First-principles data

## SnRbCsCl<sub>6</sub> (space group #216)
PBEsol results
effective mass of electrons: 0.51 mₑ

## (1 1 0) SnGeSeTe surface (space group #99), slab thickness = 11.8 Å
PET-OMat-S (machine-learned potential) results
surface formation energy: 0.10 J m⁻²